AlAuMn in P6₃/mmc; r2SCAN; shortest Au–Al bond length: 2.54 angstrom; smallest manganese–manganese separation d_min: 2.84 angstrom
Zr4In5Ga2 in P2/m; r2SCAN; smallest gallium–gallium separation d_min: 2.61 angstrom; shortest In–Ga bond length: 2.84 angstrom; shortest Zr–Ga bond length: 2.88 angstrom; smallest indium–indium separation d_min: 2.96 angstrom
MgO₈V₃ in P2₁/c; r2SCAN+U; shortest V–O bond length: 1.62 angstrom; shortest Mg–O bond length: 2.00 angstrom
AmBrF in P4/nmm; r2SCAN; shortest Am–F bond length: 2.55 angstrom; shortest Am–Br bond length: 3.19 angstrom
Sr2Cu4SnGe3 in P-4m2; r2SCAN; shortest Cu–Ge bond length: 2.46 angstrom; shortest Cu–Sn bond length: 2.62 angstrom; shortest Sr–Cu bond length: 3.27 angstrom
Ag9In4 in P-43m; r2SCAN; smallest silver–silver separation d_min: 2.81 angstrom; shortest Ag–In bond length: 2.81 angstrom
BiLa₅Si₂ in I4/mcm; r2SCAN; smallest silicon–silicon separation d_min: 2.64 angstrom; shortest La–Si bond length: 3.13 angstrom; shortest La–Bi bond length: 3.46 angstrom
BiRb₄S₈Sm₃ in R-3m; r2SCAN+rVV10; shortest Sm–S bond length: 2.82 angstrom; shortest Bi–S bond length: 2.84 angstrom; shortest Rb–S bond length: 3.30 angstrom
AsLi₂OY in P4/mmm; r2SCAN; shortest Li–O bond length: 2.05 angstrom; shortest Y–O bond length: 2.28 angstrom; shortest Y–As bond length: 2.89 angstrom
Sr3Ni2Zn2As4 in P-3m1; r2SCAN; shortest Ni–As bond length: 2.38 angstrom; shortest Zn–As bond length: 2.50 angstrom; shortest Sr–As bond length: 3.12 angstrom; shortest Sr–Ni bond length: 3.26 angstrom
La2Ir4Ge3P in P-4m2; r2SCAN; shortest Ir–Ge bond length: 2.43 angstrom; shortest Ir–P bond length: 2.43 angstrom; shortest La–Ge bond length: 3.20 angstrom
CeTe₃Tl₃ in P2₁/m; r2SCAN+rVV10; shortest Ce–Te bond length: 3.15 angstrom; shortest Tl–Te bond length: 3.15 angstrom